Crystal, Case, Functional, Remark, Adsorption energy before reaction (negative if bound) [eV], Reaction energy (from the separated reactants to the separated products) [eV], "Reaction energy (from the separated reactants to the adsorbed products, before desorption) [eV]", Desorption energy of the gaseous product [eV]
α-cristobalite SiO2(101) with 4.9 single silanols per nm², "reaction Ga-O-H* + ZnEt2 → Ga-O-ZnEt* + C2H6 (next cycle's ligand exchange; following O-H* + GaMe3 → O-GaMe2* + CH4 and then O-GaMe2* + H2O → O-GaMe(OH)* + CH4 and then O-GaMe(OH)* + H2O → O-Ga(OH)2* + CH4; the grafted Ga is bonded to one O and one OH of the surface), 1.63 nm² cell", rev-vdW-DF2//r2SCAN+rVV10, not checked against measurements; the starting surface has a lower form, -0.58, -1.24, -1.51, 0.27